C<sub>20</sub>H<sub>20</sub>Cl<sub>4</sub>I<sub>2</sub>N<sub>4</sub> (P-1)
functional: r2SCAN+rVV10
nearest neighbours (C–H): 1.08 Å
nearest neighbours (C–N): 1.34 Å
nearest neighbours (C–C): 1.38 Å
nearest neighbours (C–Cl): 1.73 Å
nearest neighbours (C–I): 2.15 Å

BaPdBiSb (Cmcm)
functional: r2SCAN+rVV10
nearest neighbours (Pd–Sb): 2.63 Å
nearest neighbours (Pd–Bi): 2.81 Å
nearest neighbours (Ba–Sb): 3.69 Å

LaMgNi2Ga2 (P-3m1)
functional: r2SCAN
nearest neighbours (Ni–Ga): 2.45 Å
nearest neighbours (Mg–Ni): 2.62 Å
nearest neighbours (La–Ga): 3.20 Å

LiHgPd₂F₈ (#12)
functional: r2SCAN
nearest neighbours (Pd–F): 1.96 Å
nearest neighbours (Li–F): 2.05 Å
nearest neighbours (Hg–F): 2.25 Å

Ti<sub>2</sub>CrIr<sub>2</sub>AuAl<sub>2</sub> (P-4m2)
functional: r2SCAN
nearest neighbours (Ti–Cr): 2.62 Å
nearest neighbours (Ti–Ir): 2.62 Å
nearest neighbours (Cr–Al): 2.64 Å
nearest neighbours (Ir–Al): 2.64 Å
nearest neighbours (Au–Al): 2.68 Å

BaSiF<sub>6</sub> (Fm-3m)
functional: r2SCAN
nearest neighbours (Si–F): 1.69 Å
nearest neighbours (Ba–F): 2.59 Å

K<sub>2</sub>CaCr<sub>2</sub>O<sub>8</sub>·2H<sub>2</sub>O (P-1)
functional: r2SCAN
nearest neighbours (O–H): 0.98 Å
nearest neighbours (Cr–O): 1.61 Å
nearest neighbours (Ca–O): 2.32 Å
nearest neighbours (K–O): 2.76 Å

La<sub>3</sub>Au<sub>4</sub>In<sub>4</sub> (Immm)
functional: r2SCAN
nearest neighbours (Au–In): 2.81 Å
nearest neighbours (La–Au): 3.27 Å

La5PdIn4 (P4/mmm)
functional: r2SCAN
nearest neighbours (La–Pd): 3.17 Å
nearest neighbours (La–In): 3.44 Å

La<sub>2</sub>Pt<sub>4</sub>Ga<sub>3</sub>Bi (P-4m2)
functional: r2SCAN
nearest neighbours (Pt–Ga): 2.46 Å
nearest neighbours (Pt–Bi): 2.73 Å
nearest neighbours (La–Pt): 3.35 Å

Cs<sub>7</sub>Au<sub>5</sub>O<sub>2</sub> (Immm)
functional: r2SCAN
nearest neighbours (Au–O): 2.01 Å
nearest neighbours (Cs–O): 2.82 Å
nearest neighbours (Cs–Au): 3.60 Å

Ca<sub>3</sub>La<sub>3</sub>Si<sub>4</sub> (Amm2)
functional: r2SCAN
nearest neighbours (Si–Si): 2.42 Å
nearest neighbours (Ca–Si): 3.13 Å
nearest neighbours (La–Si): 3.20 Å

Ca<sub>2</sub>Rh<sub>12</sub>Ge<sub>7</sub> (P-6)
functional: r2SCAN
nearest neighbours (Rh–Ge): 2.36 Å
nearest neighbours (Ca–Ge): 3.09 Å

Nb<sub>3</sub>WMo<sub>8</sub> (Immm)
functional: r2SCAN
nearest neighbours (Mo–Mo): 2.71 Å
nearest neighbours (Nb–Mo): 2.76 Å
nearest neighbours (W–Mo): 2.76 Å

HgScPuO6 (P-31c)
functional: r2SCAN
nearest neighbours (Pu–O): 2.00 Å
nearest neighbours (Sc–O): 2.11 Å
nearest neighbours (Hg–O): 2.38 Å

CdAu<sub>2</sub>Br<sub>4</sub> (I-42m)
functional: r2SCAN+rVV10
nearest neighbours (Cd–Br): 2.63 Å
nearest neighbours (Au–Br): 2.66 Å